Simulation summary

Compound, Case, Method, Remark, Result
BuNH2 adsorbed on amorphous SiO2 with 2.1 OSiMe3 and 2.1 OH per nm², "not dissociated, surface concentration 0.69E14 cm-2", RPBE-D3//r2SCAN+rVV10, "not checked against measurements; distant slab atoms move, so it may depend on the cell's size; one small patch, and a learned potential made the glass; the surface is metastable, as it has a lower form", "energy of adsorption, negative when adsorption is favorable -0.95 eV"
alpha-aluminum oxide, "substitutional bromine impurity at the oxygen site (Br_O), overall spin moment 1 μB when the defect charge is +2, 0 μB when it is +1, metastable arrangement when it is +2", DFT (r2SCAN), one charge is never the lowest (negative U); one charge would lose its carrier to a band; from an extrapolated curve; such values missed their lab check, "E_rel (q = +2, from the q = +1 geometry) 0.67 eV; Huang–Rhys factor on the q = +2 potential energy surface, starting from the q = +1 structure 14"
Cp(ads) + O(ads) → cyclo[CCHCHCHCH](ads) + OH(ads) on the Ir(211) surface, -, rev-vdW-DF2, -, "d(C–H) at the transition state for the bond being cleaved 1.46 Å; d_TS(H-O), forming bond 1.30 Å; magnitude of the imaginary vibrational wavenumber at the saddle point, slab kept rigid 1759 1/cm; transition-state net Bader charge of the adsorbate -0.82 e; ZPE difference between transition state and initial state -0.20 eV"
Si(100)-(2×1):H with one H on each dimer atom, "etch step H2O2(g) → H2O (near the surface, with no covalent bond to it) + O (on its neighbour Si and a further Si), with the surface's Si-Si parted (the first reaction of H2O2 near the Ge-Si back bond of (*Si)2(*SiH)GeH; Ge in place of the reacting Si atom), surface unit cell of 1.18 nm²", r2SCAN+rVV10, -, "r‡(O-O), bond cleaved in the reaction 1.75 Å; lower bound on ν‡, the imaginary frequency at the saddle point 380 1/cm"
gas-phase reaction GeEt4 → GeHEt3 + C2H4, -, r2SCAN-D4//PBE0-D3(BJ), not checked against measurements, Δ‡H at 298 K (one step) 354.7 kJ/mol
amorphous InGaZnO4 of low density (5.24 g/cm³), "H atom (neighbours Ga at 1.61 Å (which has 3 O), Zn at 1.91 Å (2 O); nearest O at 2.81 and 2.85 Å) at an O vacancy holding two H (charge 0; as two H on metals; the missing O was bonded to 1 In, 1 Ga and 1 Zn; nearest metals Ga at 1.7 Å, Zn at 1.8 Å, In at 2.7 Å, Zn at 2.8 Å and In at 3.5 Å)", LAK on r2SCAN geometries, "such values missed their lab check, which had only other elements; a learned potential made the glass", ²H quadrupole coupling constant C_Q 0.066 MHz; η_Q 0.33
"AlMe3 adsorbed on AlN(10-10), with one NH2 on each top Al and one H on each top N", "not dissociated, surface concentration 1.08E14 cm-2", ωB97M-V//r2SCAN+rVV10, not checked against measurements, binding energy relative to ½ Al2Me6(g) (negative = more stable than the free dimer) -0.97 eV
third transition state in the aqueous cleavage of the Si-O bond of Si(OH)3-OH by H2O2 (keeping its O-O bond), "3 further explicit waters, etchant at 1 mol/L, associative path; at this point: Si-O breaks", B3LYP-D4/C-PCM, -, distance between the central Si and the leaving O 2.305 Å; absolute value of the imaginary frequency 151 1/cm
reaction Ni(acac)2(g) + 2 SiH3N(CH3)2(g) → NiSi2(s) + 2 CH3C(O)CHCCH2(g) + 2 CH3NCH2(g) + 3 H2(g) + 2 H2O(g), acac: acetylacetonate, rev-vdW-DF2, "this method missed its lab check, putting depositions too far uphill", ΔE_elec of reaction 4.93 eV; reaction free energy at 200 °C with each gas at 1 bar 0.11 eV; reaction free energy at 300 °C with each gas at 1 bar -0.78 eV; reaction free energy at 400 °C with each gas at 1 bar -1.67 eV
Mo(110) (clean surface), "C atom (bonded to H, 2 C and Co, and to Mo of the surface) of intact adsorbed CoCp2, areal coverage of 0.89 per square nanometer", r2SCAN+rVV10, "partly dissociated, with a bond stretched by over 18%", C–H bond length 1.13 Å; smallest bonded C–C distance 1.43 Å; longest C–C bond 1.50 Å; C–Co bond length 2.15 Å; interatomic distance of the C-Mo bond (adsorbate to substrate) 2.26 Å; vertical offset Δz from the highest non-H atom of the pre-adsorption surface 2.3 Å
single Pd atom adsorbed on Co(0001), -, RPBE, -, "d(ad–Co), shortest, most stable site 2.49 Å; adatom z coordinate at its ground-state site, with the clean surface's topmost atom at z = 0 2.00 Å; Bader charge q in the most favorable site -0.24 e; unsigned Hirshfeld spin moment of the adatom in its ground-state adsorption site 0.32 μ_B; energy in the hcp hollow less that in the fcc hollow -0.085 eV"
amorphous 1:1:4 indium-gallium-zinc oxide, "O atom (bonded to 1 Ga and 3 Zn; 3.68 Å from the defect) at an O vacancy holding two H (charge +2; as one H on metal and a hydroxyl; the missing O was bonded to 1 Ga and 2 Zn; nearest metals Ga at 1.8 Å, Zn at 1.9 Å, Zn at 2.9 Å, Ga at 3.3 Å and Zn at 3.4 Å)", DFT (r2SCAN), such values missed their lab check; a learned potential made the glass, ¹⁷O QCC (C_Q) 1.98 MHz; η_Q 0.74
amorphous In₂O₃, "O atom (bonded to 4 In at 2.13 to 2.50 Å) (the higher in coupling of 2 such), defect-free, melt-quenched sample 1", HSE06 on r2SCAN geometries, such values missed their lab check; a learned potential made the glass, ¹⁷O QCC (C_Q) 2.16 MHz
coherent interface of Cu(111) with Ru(0001), "heterointerface cell of 1:1 surface cells at 0°, Ru lattice strained to fit by -6.5% and -6.5%", DFT (r2SCAN), "not checked against measurements; an idealized interface; the partner is strained, as a thick film wouldn't be; a lower structure may exist; the partner has distorted", energy per unit area to cleave the Cu just behind its interfacial layer 2.98 J/m^2
an adatom of Hf on free-standing monolayer 1T-PtSe2, -, r2SCAN+rVV10, -, thermodynamically stable charge state with the Fermi level at mid-gap 0.00 e
otherwise bare Ge(001)-(2×1), "reaction Br* + H* → HBr(g) (recombinative desorption) at neighbouring atoms of two dimers in one row (Ge-Br and Ge-H), surface cell area 2.56 nm²", RPBE//r2SCAN+rVV10, r2SCAN+rVV10 missed its lab check on barriers; no saddle was found, E_act 1.29 eV